{"compound": "Ru3GdB2", "space_group": "P6/mmm", "method": "DFT-r2SCAN", "plasma energy [eV]": 4.48, "rms electron group velocity at E_F [×10⁵ m/s]": 4.01, "ρ·λ [×10⁻¹⁶ Ω m²]": 11.0, "ħω_p,min [eV]": 3.87, "maximum plasma frequency [eV]": 5.51, "product of bulk resistivity and mean free path (ρ_0λ) along the optimal axis [×10⁻¹⁶ Ω m²]": 8.45}
{"compound": "RhRu", "space_group": "P-6m2", "method": "DFT-r2SCAN", "plasma energy [eV]": 7.73, "rms electron group velocity at E_F [×10⁵ m/s]": 5.46, "ρ·λ [×10⁻¹⁶ Ω m²]": 4.86, "ħω_p,min [eV]": 7.16, "maximum plasma frequency [eV]": 8.00, "product of bulk resistivity and mean free path (ρ_0λ) along the optimal axis [×10⁻¹⁶ Ω m²]": 4.70}
{"compound": "Ac4Ce3LaN8", "space_group": "R-3m", "method": "DFT-r2SCAN", "plasma energy [eV]": 2.40, "rms electron group velocity at E_F [×10⁵ m/s]": 2.68, "ρ·λ [×10⁻¹⁶ Ω m²]": 34.5, "ħω_p,min [eV]": 2.30, "maximum plasma frequency [eV]": 2.45, "product of bulk resistivity and mean free path (ρ_0λ) along the optimal axis [×10⁻¹⁶ Ω m²]": 32.5}
{"compound": "ZnAuPd14", "space_group": "Amm2", "method": "DFT-r2SCAN", "plasma energy [eV]": 4.50, "rms electron group velocity at E_F [×10⁵ m/s]": 3.31, "ρ·λ [×10⁻¹⁶ Ω m²]": 10.0, "ħω_p,min [eV]": 3.53, "maximum plasma frequency [eV]": 5.05, "product of bulk resistivity and mean free path (ρ_0λ) along the optimal axis [×10⁻¹⁶ Ω m²]": 8.20}
{"compound": "PdRhNb2", "space_group": "P4/mmm", "method": "DFT-r2SCAN", "plasma energy [eV]": 6.60, "rms electron group velocity at E_F [×10⁵ m/s]": 5.56, "ρ·λ [×10⁻¹⁶ Ω m²]": 6.92, "ħω_p,min [eV]": 6.43, "maximum plasma frequency [eV]": 6.94, "product of bulk resistivity and mean free path (ρ_0λ) along the optimal axis [×10⁻¹⁶ Ω m²]": 6.37}
{"compound": "Ni4Fe5", "space_group": "I4/mmm", "method": "DFT-r2SCAN", "plasma energy [eV]": 6.14, "rms electron group velocity at E_F [×10⁵ m/s]": 6.42, "ρ·λ [×10⁻¹⁶ Ω m²]": 11.0, "ħω_p,min [eV]": 6.14, "maximum plasma frequency [eV]": 6.15, "product of bulk resistivity and mean free path (ρ_0λ) along the optimal axis [×10⁻¹⁶ Ω m²]": 10.9}
{"compound": "AuAg5Sr6", "space_group": "Cmmm", "method": "DFT-r2SCAN", "plasma energy [eV]": 5.07, "rms electron group velocity at E_F [×10⁵ m/s]": 6.13, "ρ·λ [×10⁻¹⁶ Ω m²]": 12.6, "ħω_p,min [eV]": 4.96, "maximum plasma frequency [eV]": 5.16, "product of bulk resistivity and mean free path (ρ_0λ) along the optimal axis [×10⁻¹⁶ Ω m²]": 12.3}
{"compound": "Zn4PdCa2Ge3", "space_group": "P-4m2", "method": "DFT-r2SCAN", "plasma energy [eV]": 4.16, "rms electron group velocity at E_F [×10⁵ m/s]": 6.46, "ρ·λ [×10⁻¹⁶ Ω m²]": 20.4, "ħω_p,min [eV]": 2.94, "maximum plasma frequency [eV]": 4.65, "product of bulk resistivity and mean free path (ρ_0λ) along the optimal axis [×10⁻¹⁶ Ω m²]": 16.4}
{"compound": "Ba2ScGeS5", "space_group": "Cmc21", "method": "r2SCAN+rVV10", "plasma energy [eV]": 2.26, "rms electron group velocity at E_F [×10⁵ m/s]": 10.9, "ρ·λ [×10⁻¹⁶ Ω m²]": 104, "ħω_p,min [eV]": 0.07, "maximum plasma frequency [eV]": 3.91, "product of bulk resistivity and mean free path (ρ_0λ) along the optimal axis [×10⁻¹⁶ Ω m²]": 34.8}
{"compound": "La6Mg5Sb", "space_group": "Cmmm", "method": "DFT-r2SCAN", "plasma energy [eV]": 1.99, "rms electron group velocity at E_F [×10⁵ m/s]": 2.48, "ρ·λ [×10⁻¹⁶ Ω m²]": 32.9, "ħω_p,min [eV]": 1.81, "maximum plasma frequency [eV]": 2.18, "product of bulk resistivity and mean free path (ρ_0λ) along the optimal axis [×10⁻¹⁶ Ω m²]": 27.3}
{"compound": "CaLa2YFe", "space_group": "P4/mmm", "method": "DFT-r2SCAN", "plasma energy [eV]": 2.05, "rms electron group velocity at E_F [×10⁵ m/s]": 2.49, "ρ·λ [×10⁻¹⁶ Ω m²]": 31.8, "ħω_p,min [eV]": 1.74, "maximum plasma frequency [eV]": 2.56, "product of bulk resistivity and mean free path (ρ_0λ) along the optimal axis [×10⁻¹⁶ Ω m²]": 21.2}
{"compound": "LuBe13", "space_group": "Fm-3c", "method": "DFT-r2SCAN", "plasma energy [eV]": 4.29, "rms electron group velocity at E_F [×10⁵ m/s]": 6.14, "ρ·λ [×10⁻¹⁶ Ω m²]": 17.4}
{"compound": "Pt2Ni3Ti4", "space_group": "C2/m", "method": "DFT-r2SCAN", "plasma energy [eV]": 2.58, "rms electron group velocity at E_F [×10⁵ m/s]": 2.00, "ρ·λ [×10⁻¹⁶ Ω m²]": 17.5, "ħω_p,min [eV]": 2.00, "maximum plasma frequency [eV]": 3.03, "product of bulk resistivity and mean free path (ρ_0λ) along the optimal axis [×10⁻¹⁶ Ω m²]": 14.7}
{"compound": "Bi5SrO9", "space_group": "P1", "method": "r2SCAN+rVV10", "plasma energy [eV]": 1.53, "rms electron group velocity at E_F [×10⁵ m/s]": 5.85, "ρ·λ [×10⁻¹⁶ Ω m²]": 123, "ħω_p,min [eV]": 0.07, "maximum plasma frequency [eV]": 2.62, "product of bulk resistivity and mean free path (ρ_0λ) along the optimal axis [×10⁻¹⁶ Ω m²]": 41.8}
{"compound": "HfFe2Ba3O9", "space_group": "P-3m1", "method": "r2SCAN+U", "plasma energy [eV]": 1.30, "rms electron group velocity at E_F [×10⁵ m/s]": 3.06, "ρ·λ [×10⁻¹⁶ Ω m²]": 98.5, "ħω_p,min [eV]": 1.23, "maximum plasma frequency [eV]": 1.34, "product of bulk resistivity and mean free path (ρ_0λ) along the optimal axis [×10⁻¹⁶ Ω m²]": 93.8}
{"compound": "Al2CoTi8", "space_group": "Immm", "method": "DFT-r2SCAN", "plasma energy [eV]": 1.76, "rms electron group velocity at E_F [×10⁵ m/s]": 1.72, "ρ·λ [×10⁻¹⁶ Ω m²]": 29.3, "ħω_p,min [eV]": 0.96, "maximum plasma frequency [eV]": 2.21, "product of bulk resistivity and mean free path (ρ_0λ) along the optimal axis [×10⁻¹⁶ Ω m²]": 20.0}
{"compound": "Mg2Pd2Zn", "space_group": "Immm", "method": "DFT-r2SCAN", "plasma energy [eV]": 6.68, "rms electron group velocity at E_F [×10⁵ m/s]": 9.53, "ρ·λ [×10⁻¹⁶ Ω m²]": 11.5, "ħω_p,min [eV]": 5.24, "maximum plasma frequency [eV]": 7.90, "product of bulk resistivity and mean free path (ρ_0λ) along the optimal axis [×10⁻¹⁶ Ω m²]": 8.55}
{"compound": "Cu2CaSrGe2", "space_group": "P-3m1", "method": "DFT-r2SCAN", "plasma energy [eV]": 4.60, "rms electron group velocity at E_F [×10⁵ m/s]": 5.43, "ρ·λ [×10⁻¹⁶ Ω m²]": 15.0, "ħω_p,min [eV]": 1.65, "maximum plasma frequency [eV]": 5.51, "product of bulk resistivity and mean free path (ρ_0λ) along the optimal axis [×10⁻¹⁶ Ω m²]": 11.1}
{"compound": "CuPt2Ca2", "space_group": "Immm", "method": "DFT-r2SCAN", "plasma energy [eV]": 4.51, "rms electron group velocity at E_F [×10⁵ m/s]": 6.86, "ρ·λ [×10⁻¹⁶ Ω m²]": 17.5, "ħω_p,min [eV]": 3.72, "maximum plasma frequency [eV]": 5.39, "product of bulk resistivity and mean free path (ρ_0λ) along the optimal axis [×10⁻¹⁶ Ω m²]": 13.7}
{"compound": "Mn2HoSi2", "space_group": "I4/mmm", "method": "DFT-r2SCAN", "plasma energy [eV]": 3.35, "rms electron group velocity at E_F [×10⁵ m/s]": 4.28, "ρ·λ [×10⁻¹⁶ Ω m²]": 19.0, "ħω_p,min [eV]": 3.23, "maximum plasma frequency [eV]": 3.60, "product of bulk resistivity and mean free path (ρ_0λ) along the optimal axis [×10⁻¹⁶ Ω m²]": 17.8}
{"compound": "NiMg2Sc", "space_group": "I4/mmm", "method": "DFT-r2SCAN", "plasma energy [eV]": 4.79, "rms electron group velocity at E_F [×10⁵ m/s]": 5.17, "ρ·λ [×10⁻¹⁶ Ω m²]": 11.5, "ħω_p,min [eV]": 4.20, "maximum plasma frequency [eV]": 5.06, "product of bulk resistivity and mean free path (ρ_0λ) along the optimal axis [×10⁻¹⁶ Ω m²]": 10.7}
{"compound": "Hf2Zn2In", "space_group": "Cmmm", "method": "DFT-r2SCAN", "plasma energy [eV]": 3.68, "rms electron group velocity at E_F [×10⁵ m/s]": 5.06, "ρ·λ [×10⁻¹⁶ Ω m²]": 19.0, "ħω_p,min [eV]": 3.39, "maximum plasma frequency [eV]": 4.08, "product of bulk resistivity and mean free path (ρ_0λ) along the optimal axis [×10⁻¹⁶ Ω m²]": 15.6}
{"compound": "Ca2Au9Sn", "space_group": "R-3m", "method": "DFT-r2SCAN", "plasma energy [eV]": 4.11, "rms electron group velocity at E_F [×10⁵ m/s]": 7.20, "ρ·λ [×10⁻¹⁶ Ω m²]": 22.5, "ħω_p,min [eV]": 3.88, "maximum plasma frequency [eV]": 4.54, "product of bulk resistivity and mean free path (ρ_0λ) along the optimal axis [×10⁻¹⁶ Ω m²]": 19.9}
{"compound": "Cu2CoY8", "space_group": "C2/m", "method": "DFT-r2SCAN", "plasma energy [eV]": 1.86, "rms electron group velocity at E_F [×10⁵ m/s]": 2.29, "ρ·λ [×10⁻¹⁶ Ω m²]": 34.6, "ħω_p,min [eV]": 1.60, "maximum plasma frequency [eV]": 1.99, "product of bulk resistivity and mean free path (ρ_0λ) along the optimal axis [×10⁻¹⁶ Ω m²]": 29.1}